crystal  space group  system  expt.  theory  remark  result
ZrPtSSe3  Pm  -  -  HSE06+D3(BJ)  -  computed smallest direct gap 1.044 eV; hole mass (harmonic mean over directions) 0.414 m_e
VRuIr2O8  Immm  -  -  r2SCAN  doubtful: the cells may be in different spin or electronic states, so their differences needn't come from the stated change  net magnetic moment 0.12 μB per atom
Hf2Pt2GaSb  I-42d  -  -  PBEsol  -  volume 20.1 Å³ per atom
Hf2VN3  Immm  -  -  r2SCAN  -  volume 11.0 Å³ per atom
cubic CsCdCl3  Pm-3m  +4.5% biaxial strain in the (001) plane  -  SevenNet-0+D3(BJ) (machine-learned potential)  -  lowest optical phonon at the zone centre (negative if imaginary) -36.09 cm⁻¹
YPt2B2C  I4/mmm  -  band gap = 0 eV (LuNi2B2C type, a metal, no gap)  HSE12  -  computed band gap 0.00 eV
Ba2NaAuO4  P4/mmm  -  -  SCAN+rVV10  doubtful: it includes the strain energy of another functional's geometry  formation energy -2.09 eV per atom
HfCu  P4/nmm  -  -  HISS  -  computed band gap 0.00 eV
MgNaAgSnS4  I-4  +2.4% axial strain in the [001] direction  -  r2SCAN  -  mean transverse strain -0.982 %
SrRuZn  P-6m2  -  -  r2SCAN  -  resistivity at 300 K 23.9 μΩ cm
PbSn3Te3Se  Amm2  -  -  PBEsol  doubtful: the cell and its end members may not have kept one structure  energy of mixing from PbSn3Te4 and PbSn3Se4 in the Cmmm structure 8.126 meV/atom
Sr3N2  P-3m1  -  -  LDA  -  volume 23.5 Å³ per atom